Task: estimate the r2SCAN+rVV10 result for the band of the bend of OH bonded to Si (mixed with the Si-O stretch of OH bonded to Si; motion of the slab's own bonds; 2 modes per cell) at the reacting site after the step O-HfI3* + H → O-HfI2* + HI (earlier: HfI4 binds at O-H and loses I as HI) on OH-terminated α-cristobalite SiO2(101) with 4.9 single Si-OH groups per nm² (1.6 nm² cell) (remark: such values missed their lab check in r2SCAN+rVV10; the product may have lower forms).
Answer: ω_harm (lowest mode of the band) 915 cm⁻¹ and maximum harmonic wavenumber among the band's modes 924 cm⁻¹